Simulation summary

harmonic transition-state theory on r2SCAN+rVV10//rev-vdW-DF2 run on the reaction CH3CCH3* → CH3CCH2* + H* on Al/Cu-terminated η2-CuAl(001) (axes b < c < a) (remark: the same calculation in rev-vdW-DF2 missed its lab check on barriers) finished: log10 of the forward rate constant in s⁻¹ (200 °C) = 3.9, log10 of the forward rate constant in s⁻¹ (300 °C) = 5.6, log10 of the forward rate constant in s⁻¹ (400 °C) = 6.8, log10 of the backward rate constant in s⁻¹ (300 °C, per site at unit coverages) = 5.2
harmonic transition-state theory on r2SCAN+rVV10//rev-vdW-DF2 run on reaction CoO(EtCp)* → Co(EtCp)* + O* on Co(0001) (remark: the same calculation in rev-vdW-DF2 missed its lab check on barriers; its magnetic state may differ from rev-vdW-DF2's) finished: log10 of the forward rate constant in s⁻¹ (200 °C) = 6.6, log10 of the forward rate constant in s⁻¹ (300 °C) = 7.7, log10 of the forward rate constant in s⁻¹ (400 °C) = 8.5, log10 of the backward rate constant in s⁻¹ (300 °C, per site at unit coverages) = 8.2
harmonic transition-state theory on rev-vdW-DF2 run on reaction Al(CH3CH(CH2)CH3)3* → Al(CH3CH(CH2)CH3)2* + CH3CH(CH2)CH3* on Al-terminated θ-CuAl2(001) precovered with 1.1 iPr-amd per nm², 1.83 nm² cell, iPr-amd: N,N'-diisopropylacetamidinate (remark: this method missed its lab check on clean surfaces' barriers; an adsorbed state may be short-lived; the layer rearranges into a higher form than its reference, and a lower one may exist; the barrier may be far too high, as the top wasn't joined to the reactant; no saddle, as the path falls straight to the products; may be too fast, as any rise to the separated fragments isn't counted) finished: log10 of the forward rate constant in s⁻¹ (200 °C) = 5.2, log10 of the forward rate constant in s⁻¹ (300 °C) = 6.1, log10 of the forward rate constant in s⁻¹ (400 °C) = 6.8
harmonic transition-state theory on RPBE//rev-vdW-DF2 run on SiH3N(CH3)2(ads) → SiH2N(CH3)2(ads) + H(ads) on Si-terminated NiSi2(111), PF3-precovered at 1.7 nm⁻², surface cell area 1.15 nm² (remark: an adsorbed state may be short-lived; the barrier may be too high, as the path starts above the reactants' lowest state; the saddle has no imaginary mode on a rigid slab; may be too fast, as any rise to the separated fragments isn't counted) finished: log10 of the forward rate constant in s⁻¹ (200 °C) = 7.2, log10 of the forward rate constant in s⁻¹ (300 °C) = 8.1, log10 of the forward rate constant in s⁻¹ (400 °C) = 8.6
harmonic transition-state theory on RPBE//rev-vdW-DF2 run on reaction Ru(PhEt)(chd)* + O* → Ru(PhEt)* + cyclo[CH(O)CH2CH2CHCHCH]* on Ru(10-11), PhEt: ethylbenzene, chd: 1,3-cyclohexadiene (remark: an adsorbed state has a lower form, perhaps behind a barrier; a lower path, on which other bonds change too, may exist; the path's real top is probably higher; only an estimate, as no saddle converged) finished: log10 of the forward rate constant in s⁻¹ (200 °C, per site at unit coverages) = -39.1, log10 of the forward rate constant in s⁻¹ (300 °C, per site at unit coverages) = -29.9, log10 of the forward rate constant in s⁻¹ (400 °C, per site at unit coverages) = -23.4
harmonic transition-state theory on rev-vdW-DF2 run on reaction Ni(Me-amd)2* → Ni(CH3NC(CH3)NCH2)(Me-amd)* + H* on Ni/Si-terminated NiSi(111) precovered with 2.6 H per nm², 1.54 nm² cell, Me-amd: N,N'-dimethylacetamidinate (remark: this method missed its lab check on clean surfaces' barriers; may be too fast, as any rise to the separated fragments isn't counted) finished: log10 of the forward rate constant in s⁻¹ (200 °C) = 3.4, log10 of the forward rate constant in s⁻¹ (300 °C) = 5.1, log10 of the forward rate constant in s⁻¹ (400 °C) = 6.3, log10 of the reaction probability per collision from the gas (300 °C, if the layer doesn't block it) = 0.0
harmonic transition-state theory on optB88-vdW//rev-vdW-DF2 run on reaction SiH3N(CH3)2* → SiH2N(CH3)2* + H* on Si-terminated PtSi(011) (axes b < a < c) precovered with 3.8 CH3 per nm², surface cell area 1.58 nm² (remark: the same calculation in rev-vdW-DF2 missed its lab check on clean surfaces' barriers; may be too fast, as any rise to the separated fragments isn't counted) finished: log10 of the forward rate constant in s⁻¹ (200 °C) = 7.5, log10 of the forward rate constant in s⁻¹ (300 °C) = 8.3, log10 of the forward rate constant in s⁻¹ (400 °C) = 8.9
harmonic transition-state theory on r2SCAN+rVV10//rev-vdW-DF2 run on reaction Ni(acac)2* + H* → Ni(acac)* + Hacac* on Al-terminated NiAl(100), Hacac: acetylacetone (enol), acac: acetylacetonate (remark: the same calculation in rev-vdW-DF2 missed its lab check on barriers; the path may rise further; an H atom lies under the surface at this top, so a lower path may exist; the barrier may be far too high, as the path may not begin at the reactant's lowest pose; only an estimate, as no saddle converged) finished: log10 of the forward rate constant in s⁻¹ (200 °C, per site at unit coverages) = -15.6, log10 of the forward rate constant in s⁻¹ (300 °C, per site at unit coverages) = -10.5, log10 of the forward rate constant in s⁻¹ (400 °C, per site at unit coverages) = -7.0, log10 of the backward rate constant in s⁻¹ (300 °C, per site at unit coverages) = -8.4
harmonic transition-state theory on optB88-vdW//rev-vdW-DF2 run on SiH4(ads) → SiH3(ads) + H(ads) on Si-terminated NbSi2(10-12), CH3-precovered at 7.8 nm⁻², surface cell area 1.53 nm² (remark: the same calculation in rev-vdW-DF2 missed its lab check on clean surfaces' barriers; the surface itself rearranges; the layer rearranges into a higher form than its reference, and a lower one may exist; may include a further rebuilding of the surface) finished: log10 of the forward rate constant in s⁻¹ (200 °C) = 13.0, log10 of the forward rate constant in s⁻¹ (300 °C) = 13.1, log10 of the forward rate constant in s⁻¹ (400 °C) = 13.1, log10 of the backward rate constant in s⁻¹ (300 °C, per site at unit coverages) = 7.6
harmonic transition-state theory on optB88-vdW//rev-vdW-DF2 run on breakup of surface-bound HCOOH into adsorbed HCO and OH fragments on the (110) face of molybdenum already carrying 10.7 CO per square nanometer, surface cell area 1.12 nm² (remark: the same calculation in rev-vdW-DF2 missed its lab check on clean surfaces' barriers; the barrier may be too high, as the path starts above the reactants' lowest state) finished: log10 of the forward rate constant in s⁻¹ (200 °C) = 5.0, log10 of the forward rate constant in s⁻¹ (300 °C) = 6.4, log10 of the forward rate constant in s⁻¹ (400 °C) = 7.4, log10 of the backward rate constant in s⁻¹ (300 °C, per site at unit coverages) = -1.5
harmonic transition-state theory on rev-vdW-DF2 run on conversion of adsorbed CHCCCHCHO and adsorbed oxygen into adsorbed CHCCCHCO and adsorbed OH on Rh(100) (remark: this method missed its lab check on barriers) finished: log10 of the forward rate constant in s⁻¹ (200 °C, per site at unit coverages) = 0.7, log10 of the forward rate constant in s⁻¹ (300 °C, per site at unit coverages) = 2.8, log10 of the forward rate constant in s⁻¹ (400 °C, per site at unit coverages) = 4.2, log10 of the backward rate constant in s⁻¹ (300 °C, per site at unit coverages) = -1.0
harmonic transition-state theory on RPBE//rev-vdW-DF2 run on Zr(CH3)Br3* → ZrBr3* + CH3* on D0₂₃ ZrAl3(110) (Al-terminated) (remark: the saddle has no imaginary mode on a rigid slab) finished: log10 of the forward rate constant in s⁻¹ (200 °C) = 8.7, log10 of the forward rate constant in s⁻¹ (300 °C) = 9.7, log10 of the forward rate constant in s⁻¹ (400 °C) = 10.3, log10 of the backward rate constant in s⁻¹ (300 °C, per site at unit coverages) = 10.1
harmonic transition-state theory on rev-vdW-DF2 run on elementary step CC(O)CO* + * → CC(C)O* + O* on Ir(100) (remark: this method missed its lab check on barriers) finished: log10 of the forward rate constant in s⁻¹ (200 °C) = -0.5, log10 of the forward rate constant in s⁻¹ (300 °C) = 1.6, log10 of the forward rate constant in s⁻¹ (400 °C) = 3.1, log10 of the backward rate constant in s⁻¹ (300 °C, per site at unit coverages) = 5.7
harmonic transition-state theory on rev-vdW-DF2 run on the reaction H2O* + O* → 2 OH* on Al-terminated Ni2Al3(10-11) (remark: this method missed its lab check on barriers) finished: log10 of the forward rate constant in s⁻¹ (200 °C, per site at unit coverages) = 10.6, log10 of the forward rate constant in s⁻¹ (300 °C, per site at unit coverages) = 10.8, log10 of the forward rate constant in s⁻¹ (400 °C, per site at unit coverages) = 10.9, log10 of the backward rate constant in s⁻¹ (300 °C, per site at unit coverages) = 4.9
harmonic transition-state theory on RPBE//rev-vdW-DF2 run on HfH(NH2)Cl(a) → HfHCl(a) + NH2(a), HfN(100), Hf/N termination finished: log10 of the forward rate constant in s⁻¹ (200 °C) = 0.5, log10 of the forward rate constant in s⁻¹ (300 °C) = 2.7, log10 of the forward rate constant in s⁻¹ (400 °C) = 4.2, log10 of the backward rate constant in s⁻¹ (300 °C, per site at unit coverages) = 9.8
harmonic transition-state theory on RPBE//rev-vdW-DF2 run on SiH3N(CH3)2* → N(CH3)2* + SiH3* step on a mixed Ru/Si-terminated CsCl-type RuSi(110) slab carrying 14.4 extra Si atoms per nm², surface cell area 0.97 nm² (remark: the reactant is unbound in this method, so this means little) finished: log10 of the forward rate constant in s⁻¹ (200 °C) = 5.2, log10 of the forward rate constant in s⁻¹ (300 °C) = 6.3, log10 of the forward rate constant in s⁻¹ (400 °C) = 7.2